{"compound": "W2Si3Ge", "space_group": "Amm2", "system": "+2.4% [100] uniaxial strain", "method": "PET-OMAD-S (machine-learned potential)", "energy relative to the unstrained cell [meV/atom]": 9.544, "uniaxial stress, positive in tension [GPa]": 9.066}
{"compound": "Pd20AgAu3", "space_group": "I4/mmm", "system": "uniaxial strain ∥ [110]: +2.4%, transverse dimensions constant", "method": "PET-OMat-S (machine-learned potential)", "energy relative to the unstrained cell [meV/atom]": 4.726, "uniaxial stress, positive in tension [GPa]": 3.897}
{"compound": "C9H9NO2", "space_group": "P-1", "system": "-1.2% isotropic strain within the (001) plane", "method": "r²SCAN+D3(BJ)", "energy relative to the unstrained cell [meV/atom]": 0.201, "mean in-plane stress, positive in tension [GPa]": -0.349}
{"compound": "Pt2Al3", "space_group": "P-3m1", "system": "-1.2% [0001] uniaxial strain", "method": "PET-OMat-S (machine-learned potential)", "energy relative to the unstrained cell [meV/atom]": 1.660, "uniaxial stress, positive in tension [GPa]": -2.767}
{"compound": "ScTe2", "space_group": "Immm", "system": "+1.5% uniaxial strain along [010]", "method": "SevenNet-l3i5 (machine-learned potential)", "energy relative to the unstrained cell [meV/atom]": 1.996, "uniaxial stress, positive in tension [GPa]": 1.515}
{"compound": "GaAlN2", "space_group": "Cm", "system": "-0.8% isotropic strain within the (001) plane", "method": "PET-MAD-S 1.6 (machine-learned potential)", "energy relative to the unstrained cell [meV/atom]": 1.638, "mean in-plane stress, positive in tension [GPa]": -3.081}
{"compound": "Cd4SSe2Te", "space_group": "P-4m2", "system": "+1% uniaxial strain along [001], other dimensions held", "method": "PET-OMAD-S+D3(BJ) (machine-learned potential)", "energy relative to the unstrained cell [meV/atom]": 0.544, "uniaxial stress, positive in tension [GPa]": 0.624}
{"compound": "Sr3N2", "space_group": "C2/m", "system": "-1.5% [100] uniaxial strain", "method": "PET-OMat-S (machine-learned potential)", "energy relative to the unstrained cell [meV/atom]": 0.716, "uniaxial stress, positive in tension [GPa]": -0.690}
{"compound": "URuGa5", "space_group": "P4/mmm", "system": "[110]–[001] shear strain: +2.4%", "method": "PET-OMat-S (machine-learned potential)", "remark": "not the ground state", "energy relative to the unstrained cell [meV/atom]": 2.572, "shear stress [GPa]": 1.888}
{"compound": "L11 PtCu", "space_group": "R-3m", "system": "-1.5% uniaxial strain along [11-20]", "method": "MACE-MPA-0 (machine-learned potential)", "energy relative to the unstrained cell [meV/atom]": 2.376, "uniaxial stress, positive in tension [GPa]": -3.750}
{"compound": "MgInSnSb", "space_group": "P4mm", "system": "-0.75% [001] uniaxial strain", "method": "DFT-r2SCAN", "energy relative to the unstrained cell [meV/atom]": -0.015, "uniaxial stress, positive in tension [GPa]": -0.216}
{"compound": "AuCu2GaS4", "space_group": "I-42m", "system": "+1% isotropic strain within the (001) plane", "method": "PET-OMat-S (machine-learned potential)", "energy relative to the unstrained cell [meV/atom]": 0.721, "mean in-plane stress, positive in tension [GPa]": 0.607}
{"compound": "La2Rh2PdSn3", "space_group": "Amm2", "system": "-1% biaxial strain in the (001) plane", "method": "SevenNet-l3i5 (machine-learned potential)", "energy relative to the unstrained cell [meV/atom]": 0.801, "mean in-plane stress, positive in tension [GPa]": -0.554}
{"compound": "Ta2Co", "space_group": "I4/mcm", "system": "-1% isotropic strain within the (110) plane", "method": "DFT-r2SCAN", "energy relative to the unstrained cell [meV/atom]": 3.134, "mean in-plane stress, positive in tension [GPa]": -3.253}
{"compound": "FeCo8", "space_group": "I4/mmm", "system": "-2% uniaxial strain along [100]", "method": "EAM (force field)", "energy relative to the unstrained cell [meV/atom]": 2.222, "uniaxial stress, positive in tension [GPa]": -3.811}
{"compound": "Cd3HgS2Se2", "space_group": "R3m", "system": "+1.6% isotropic strain within the (11-20) plane", "method": "DFT-PBEsol", "energy relative to the unstrained cell [meV/atom]": 3.220, "mean in-plane stress, positive in tension [GPa]": 1.322}
{"compound": "PbTe", "space_group": "P63/mmc", "system": "-2% [0001] uniaxial strain", "method": "DFT-PBEsol", "energy relative to the unstrained cell [meV/atom]": 1.743, "uniaxial stress, positive in tension [GPa]": -0.798}
{"compound": "MgZn3O4", "space_group": "Pmc21", "system": "[010]–[001] shear strain: +3%", "method": "rigid-ion Morse (force field)", "energy relative to the unstrained cell [meV/atom]": 1.386, "shear stress [GPa]": 1.262}
{"compound": "Mo", "system": "-1.2% [001] uniaxial strain", "method": "PET-MAD-S 1.6 (machine-learned potential)", "energy relative to the unstrained cell [meV/atom]": 1.854, "uniaxial stress, positive in tension [GPa]": -3.130}
{"compound": "KNaZn3O4", "space_group": "Cm", "system": "+1.5% isotropic strain within the (001) plane", "method": "DFT-r2SCAN", "energy relative to the unstrained cell [meV/atom]": 1.886, "mean in-plane stress, positive in tension [GPa]": 1.528}
{"compound": "CsRb2CdF5", "space_group": "Immm", "system": "-2.25% isotropic strain within the (100) plane", "method": "DFT-PBEsol", "energy relative to the unstrained cell [meV/atom]": 6.091, "mean in-plane stress, positive in tension [GPa]": -1.908}
{"compound": "TiIr", "space_group": "P4/mmm", "system": "-2.4% uniaxial strain along [001]", "method": "TPSS", "remark": "doubtful", "energy relative to the unstrained cell [meV/atom]": 6.563}
{"compound": "Ag2Cu2AlInGa2Se4Te4", "space_group": "C2", "system": "+2% biaxial strain in the (100) plane", "method": "DFT-r2SCAN", "energy relative to the unstrained cell [meV/atom]": 5.970, "mean in-plane stress, positive in tension [GPa]": 1.801}
{"compound": "Ba2ZnF6", "space_group": "I4/mmm", "system": "-3% isotropic strain within the (110) plane", "method": "PET-OMAD-S+D3(BJ) (machine-learned potential)", "energy relative to the unstrained cell [meV/atom]": 7.688, "mean in-plane stress, positive in tension [GPa]": -2.871}
{"compound": "Ti2Al2C3", "space_group": "C2/m", "system": "+2.25% shear strain between [001] and [010]", "method": "SevenNet-0 (machine-learned potential)", "energy relative to the unstrained cell [meV/atom]": 1.660, "shear stress [GPa]": 2.017}
{"compound": "γ-TiAl", "space_group": "P4/mmm", "system": "+4.5% shear strain between [110] and [001]", "method": "PET-OMAD-S (machine-learned potential)", "energy relative to the unstrained cell [meV/atom]": 10.92, "shear stress [GPa]": 4.930}
{"compound": "Hf2ZrTiO8", "space_group": "P-42m", "system": "+1% biaxial strain in (001), no Poisson relaxation", "method": "DFT-r2SCAN", "energy relative to the unstrained cell [meV/atom]": 3.164, "mean in-plane stress, positive in tension [GPa]": 5.521}
{"compound": "AgC2N3", "space_group": "Pnma", "system": "-1.5% biaxial strain in the (001) plane", "method": "DFT-PBEsol", "energy relative to the unstrained cell [meV/atom]": 0.547, "mean in-plane stress, positive in tension [GPa]": -0.299}
{"compound": "Sb2AsTe", "space_group": "C2/m", "system": "+4.5% shear strain between [010] and [100]", "method": "CHGNet 0.3.0 (machine-learned potential)", "remark": "doubtful", "energy relative to the unstrained cell [meV/atom]": -15.26, "shear stress [GPa]": -0.052}
{"compound": "In9GaPb2", "space_group": "P4/mmm", "system": "+1% biaxial strain in the (010) plane", "method": "DFT-PBEsol", "remark": "doubtful", "energy relative to the unstrained cell [meV/atom]": 1.423}
{"compound": "V5Mo3", "space_group": "P4/mmm", "system": "uniaxial strain ∥ [001]: +2.4%, transverse dimensions constant", "method": "CHGNet 0.3.0 (machine-learned potential)", "energy relative to the unstrained cell [meV/atom]": 7.206, "uniaxial stress, positive in tension [GPa]": 6.573}
{"compound": "Y2AuPd3", "space_group": "P4mm", "system": "+0.5% uniaxial strain along [100]", "method": "HISS", "energy relative to the unstrained cell [meV/atom]": 0.081, "uniaxial stress, positive in tension [GPa]": 0.300}